Computed values

We ran PBEsol on MgSc₂Al (space group Fm-3m, No. 225) (on the lattice of MgY2Al) and found that its electrical resistivity at 300 K is 31 μΩ-cm.

When MgMoO4 (space group I41/a) is calculated with PET-MAD-S 1.6 (machine-learned potential), the C11 is 198.7 GPa, the C12 is 118.3 GPa, the C13 is 73.39 GPa, the C33 is 112.3 GPa and the C44 is 16.26 GPa.

We ran PET-OMAD-S (machine-learned potential) on SnPbGe4 (space group Imm2) (+2.25% shear strain between [010] and [100]) and found that its strain energy Es is 0.608 meV/atom and its stress in shear is 0.304 GPa.

When Mg₃TaIr₄ (space group P4/mmm, No. 123) is calculated with PBEsol+SOC, the density of electronic states g(E) within roughly 0.2 eV on either side of the Fermi level is 0.206 states/eV per atom.

When BaHfP2O8 (space group P-3m1) (+1.5% biaxial strain in the (0001) plane, other dimensions held) is calculated with v2-sregTM, the calculated minimum direct band gap is 4.640 eV.

We ran PBEsol on KRb2InF4 (space group Pm) and found that its calculated band gap is 2.9 eV.

When antiperovskite Ba₃SnO is calculated with SCAN, the enthalpy of formation is -1.6 eV per atom.

We ran r2SCAN+SOC on MgZrCu (space group P4/nmm) and found that its mean atomic volume is 19 Å³/atom.

When ScIn3AlN5 (space group R3m) is calculated with PET-MAD-S 1.6 (machine-learned potential), the mean atomic volume is 14 Å³/atom.

We ran PBEsol on TaSi7C2Ge6 (space group Imm2) and found that its lowest Γ-point phonon frequency excluding acoustic modes (imaginary reported as negative) is -55.97 1/cm.

We ran r2SCAN on Ga₃AlPAs₃ (space group R3m, No. 160) (at 6 GPa) and found that its lowest Γ-point phonon frequency excluding acoustic modes (imaginary reported as negative) is 51.70 1/cm.

We ran HSE06 on IrBiS (space group P2₁3, No. 198) and found that its calculated minimum direct band gap is 1.904 eV.